Simulation summary

Calculations on the reaction CHCHCHC* → CHCHCC* + H* on Al/Cu-terminated η2-CuAl(001) (axes b < c < a) with RPBE//rev-vdW-DF2 (remark: not checked against measurements) yield a reaction energy for separately adsorbed reactants and products of 0.67 eV.
With rev-vdW-DF2, we obtain for the reaction N2H4* → 2 NH2* on Ru(10-15) precovered with 1.2 dmbd per nm² (1.69 nm² cell, dmbd: 2,3-dimethylbutadiene) (remark: this method missed its lab check on clean surfaces' barriers) a forward activation barrier from the adsorbed reactant of 0.44 eV and a reverse E_a relative to isolated adsorbed products of 2.99 eV.
Calculations on Mg substituting for Ti at the coincidence interface of C54 TiSi2(001) with Si-terminated 3C-SiC(111) (one solute atom per 0.59 nm², matched at 3:7 surface cells, rotated by 10.7°, SiC strained by 1.6% and 1%, with a the shortest axis and c the longest) with RPBE (remark: the same calculation in r2SCAN missed its lab check; an idealized interface, with no sites tried inside the SiC; includes a transfer of charge that parted faces wouldn't have) yield a free-surface minus interface segregation energy per solute atom (Rice-Wang, negative = embrittling), with the solute on the SiC fracture surface of -1.14 eV.
With r2SCAN + T-matrix and Boltzmann transport, we obtain for La on Si's site in 4H-SiC [P63mc] (4H polytype, quasi-cubic (k) Si site, neutral, 1 unpaired electron, 1e20 defects/cm³, averaged over directions) (remark: this method missed its lab check; leaves out scattering by the defect's spin or reorientation) a phonon thermal conductivity at room temperature with mean free paths limited to 20 nm by boundary scattering of 24.5 W/m·K, a phonon thermal conductivity at room temperature with mean free paths limited to 100 nm by boundary scattering of 51.0 W/m·K and a phonon thermal conductivity at room temperature with mean free paths limited to 1000 nm by boundary scattering of 76.9 W/m·K.
Calculations on Sr_Si in β-Si3N4 (orientationally averaged, -2 charge state, Sr displaced on relaxation into an interstitial–vacancy-like pair, without phonon–carrier scattering) with PBEsol (partly with r2SCAN force constants) + T-matrix and Boltzmann transport (remark: the same calculation in r2SCAN missed its lab check on dopants that give free carriers; the defect's scattering is probably a little low; rough, as it's largely extrapolated to long waves; this method makes the pure crystal's conductivity far too high) yield a κ_lat(300 K) at a defect concentration of 1×10²¹ cm⁻³ of 17.5 W/m·K.
Calculations on one impact of a neutral 35 eV Ar atom on bare Si(100)-p(2×2) surface with asymmetric dimers (impinging along the normal, 0.1 Å off the middle of the widest gap between top atoms, lateral distances 2.00 Å to Si sitting 1.4 Å below the top and 0.10 Å to Si sitting 2.7 Å below the top, 0 K slab, depths referenced to the host's top atom (positive below, negative above)) with r2SCAN molecular dynamics (remark: one trajectory, not a mean) yield a potential energy change at 31.1 fs of 17.90 eV, a potential energy change at 38.8 fs of 11.18 eV, a potential energy change at 201.2 fs of 16.33 eV, a potential energy change at 369.2 fs of 13.11 eV, a potential energy change at 528.2 fs of 11.53 eV and a potential energy change at 651.2 fs of 10.62 eV.
Calculations on In_Hf in ferroelectric orthorhombic HfO2 (charge 0, spin 1/2, about C1 symmetry, nucleus: O with 3 Hf at 2.10 to 2.22 Å and 1 O at 2.32 Å, 2.32 Å from the atom with the most spin) with DFT-HSE06 (remark: a lower, rearranged state exists; the electron may be partly the host's own) yield a ¹⁷O HFC principal value A_ii (lowest in magnitude) of 13.5 MHz, a principal component of A(¹⁷O) with the second-largest magnitude of 14.7 MHz, an oxygen-17 hyperfine interaction tensor eigenvalue farthest from zero of -182 MHz and a core correction A_1c to the ¹⁷O Fermi-contact hyperfine coupling of 56.1 MHz.
With rev-vdW-DF2//r2SCAN+rVV10, we obtain for Ta(NMe2)5 adsorbed on hydroxylated bixbyite In2O3(111), with 3.4 bridging OH per nm² (coverage 0.56 per nm², intact) (remark: not checked against measurements; the gap nearly closes, so it's sensitive to the cell and method; a bond of the surface opens) an adsorption energy E_ads (negative = exothermic) of -1.14 eV.